Simulation summary

IrSF [R3m] by r2SCAN+rVV10 -> volume per atom 15.7 A^3/atom
AgBa2TlI6 [R3], on the lattice of KBa2TlI6 by r²SCAN (remark: without LO-TO splitting) -> maximum zone-center phonon frequency (no LO-TO splitting) 100 cm-1